Calculations on CsPO3 (Pnma) with r2SCAN meta-GGA yield an electron density of states mass of 0.48 m_e, an effective density of conduction states at 300 K of 8.4e+18 per cm³, a distance to the next conduction band of 0.97 eV, a hole mass of 7.8 m_e, a hole density of states mass of 9.4 m_e and an effective density of valence states at 300 K of 7.2e+20 per cm³.
With r2SCAN meta-GGA, we obtain for FrLiSnF6 (P312) an electron density of states mass of 0.64 m_e, an effective density of conduction states at 300 K of 1.3e+19 per cm³, a distance to the next conduction band of 2.47 eV, a hole mass of 3.6 m_e, a hole density of states mass of 6.5 m_e and an effective density of valence states at 300 K of 4.2e+20 per cm³.
Calculations on Co3TeO8 (P1) with r2SCAN+U yield an electron density of states mass of 3.8 m_e, an effective density of conduction states at 300 K of 1.9e+20 per cm³, a distance to the next conduction band of its spin of 1.16 eV, a distance to the conduction bottom of the other spin of 1.09 eV, a hole mass of 5.5 m_e and a hole density of states mass of 7.5 m_e.
With r2SCAN meta-GGA, we obtain for RbCd(CO3)F (P-6m2) an electron density of states mass of 0.43 m_e, an effective density of conduction states at 300 K of 7.2e+18 per cm³, a distance to the next conduction band of 4.25 eV, a hole mass of 7.4 m_e, a hole density of states mass of 11 m_e and an effective density of valence states at 300 K of 9.8e+20 per cm³.
Calculations on BaSr3Te4 (Pm-3m) with r2SCAN+rVV10 yield an electron density of states mass of 0.93 m_e, an effective density of conduction states at 300 K of 2.3e+19 per cm³, a distance to the next conduction band of 0.00 eV, a hole mass of 0.64 m_e, a hole density of states mass of 1.4 m_e and an effective density of valence states at 300 K of 4.2e+19 per cm³.
Calculations on Na2PbNiCl6 (R3) with r2SCAN+U+rVV10 yield an electron density of states mass of 18 m_e, an effective density of conduction states at 300 K of 2e+21 per cm³, a distance to the next conduction band of its spin of 0.02 eV, a hole mass of 2.4 m_e, a hole density of states mass of 2.1 m_e and an effective density of valence states at 300 K of 7.9e+19 per cm³.
With r2SCAN+U, we obtain for Mg2Nb2MoO8 (C2/c) an electron density of states mass of 7.7 m_e, an effective density of conduction states at 300 K of 5.4e+20 per cm³, a distance to the next conduction band of its spin of 0.00 eV, a distance to the conduction bottom of the other spin of 0.12 eV, a hole mass of 5.0 m_e and a hole density of states mass of 3.5 m_e.
With r2SCAN meta-GGA, we obtain for Ba3Ga10GeO20 (C2/m) an electron density of states mass of 0.33 m_e, an effective density of conduction states at 300 K of 4.8e+18 per cm³, a distance to the next conduction band of 2.01 eV, a hole mass of 5.1 m_e, a hole density of states mass of 7.7 m_e and an effective density of valence states at 300 K of 5.4e+20 per cm³.
With r2SCAN meta-GGA, we obtain for BaCaSi (Pnma) an electron density of states mass of 0.35 m_e, an effective density of conduction states at 300 K of 5.3e+18 per cm³, a distance to the next conduction band of 0.45 eV, a hole mass of 0.99 m_e, a hole density of states mass of 1.5 m_e and an effective density of valence states at 300 K of 4.5e+19 per cm³.
With r2SCAN+U, we obtain for UTiF7 (P2_1) an electron density of states mass of 24 m_e, an effective density of conduction states at 300 K of 2.9e+21 per cm³, a distance to the next conduction band of its spin of 0.00 eV, a distance to the conduction bottom of the other spin of 0.90 eV, a hole mass of 11 m_e and a hole density of states mass of 11 m_e.
With r2SCAN+rVV10, we obtain for TlPuS2 (P6_3/mmc) an electron density of states mass of 3.8 m_e, an effective density of conduction states at 300 K of 1.8e+20 per cm³, a distance to the next conduction band of its spin of 0.02 eV, a hole mass of 0.78 m_e, a hole density of states mass of 1.3 m_e and an effective density of valence states at 300 K of 3.6e+19 per cm³.
Calculations on BaSn2BrF5 (P4/nmm) with r2SCAN meta-GGA yield an electron density of states mass of 0.57 m_e, an effective density of conduction states at 300 K of 1.1e+19 per cm³, a distance to the next conduction band of 0.68 eV, a hole mass of 1.0 m_e, a hole density of states mass of 2.5 m_e and an effective density of valence states at 300 K of 9.9e+19 per cm³.
Calculations on Sr2PuO4 (Pbam) with r2SCAN meta-GGA yield an electron density of states mass of 21 m_e, an effective density of conduction states at 300 K of 2.3e+21 per cm³, a distance to the next conduction band of its spin of 0.00 eV, a hole mass of 19 m_e, a hole density of states mass of 15 m_e and an effective density of valence states at 300 K of 1.4e+21 per cm³.
Calculations on Na3Nd2SmTe6 (C2/m) with r2SCAN+rVV10 yield an electron density of states mass of 1.1 m_e, an effective density of conduction states at 300 K of 3.1e+19 per cm³, a distance to the next conduction band of 0.28 eV, a hole mass of 0.62 m_e, a hole density of states mass of 1.1 m_e and an effective density of valence states at 300 K of 3.1e+19 per cm³.
Calculations on La2O2(CO3) (C2/c) with r2SCAN meta-GGA yield an electron density of states mass of 2.4 m_e, an effective density of conduction states at 300 K of 9.5e+19 per cm³, a distance to the next conduction band of 0.00 eV, a hole mass of 2.2 m_e, a hole density of states mass of 3.6 m_e and an effective density of valence states at 300 K of 1.7e+20 per cm³.
Calculations on AgCuS (Fddd) with r2SCAN meta-GGA yield an electron density of states mass of 0.26 m_e, an effective density of conduction states at 300 K of 3.4e+18 per cm³, a distance to the next conduction band of 0.40 eV, a hole mass of 0.92 m_e, a hole density of states mass of 1.4 m_e and an effective density of valence states at 300 K of 4.4e+19 per cm³.